Al9Sr19N9 (#12), (110) face by r2SCAN+rVV10 -> workfunction 3.0 eV
lanthanum digermanide (#65), (010) face by r²SCAN -> r²SCAN adsorption energy E_ads of molecularly adsorbed H2O -0.96 eV
IrPr2Si2 (#12) by r²SCAN -> ρ 7.98 g/cc, formation energy with respect to competing phases 39 meV per atom, DOS at the Fermi level 0.37 per eV per atom
ordered Mg0.25Cd0.25Zn0.5Se (#121), anion: Se by HSE -> ΔE_hydrolysis (to H2Se) -0.21 eV per H₂O
VTi15N16 (#229) by r²SCAN -> average volume per atom 9 Å³ per atom
Ti8Sb (#148), (11-20) face by r²SCAN -> surface energy σ 1.8 J/m²
Mo2WNb2 (#63) by r²SCAN -> magnetization M 0.0 Bohr magnetons per atom
BiGaO3 (Pcca) by r2SCAN+rVV10 -> energy of the next band above the CBM at the same k-point, relative to the CBM 1.86 eV, minimum splitting between the top two valence bands near the VBM 0.09 eV, smallest principal effective mass of holes 1.33 m_e, maximum eigenvalue of the hole effective-mass tensor 1.92 m_e, splitting between the spin-up and spin-down valence band maxima 0.00 eV, energy separation between the highest and second-highest valence bands at the VBM k-point 0.56 eV
Mg2Sc6C (#225) by r²SCAN -> average volume per atom 22 Å³ per atom
VBa2S4 (#62) by a learned potential, on slabs that it relaxed and DFT didn't -> Wulff-averaged surface energy from slabs optimized by a machine learning interatomic potential without DFT relaxation 0.492 J/m², percentage area of the dominant form in the equilibrium habit, from slabs optimised with a machine-learned interatomic potential and not DFT 26 %, flatness of the Wulff construction from slabs optimized with a machine-learned interatomic potential and not with DFT 1.07, Wulff shape elongation (MLIP-relaxed slabs, no DFT relaxation) 1.17, sphericity of the equilibrium crystal shape from slabs relaxed with a machine-learning potential rather than DFT 0.92
Cu2SiSe2S (#36) by r²SCAN -> average volume per atom 19 Å³ per atom
CoFe4Si (#156) by r²SCAN -> ρ 7.64 g/cc, formation energy with respect to competing phases 27 meV per atom, atomization energy per atom 4.88 eV atom⁻¹, DOS at the Fermi level 0.65 per eV per atom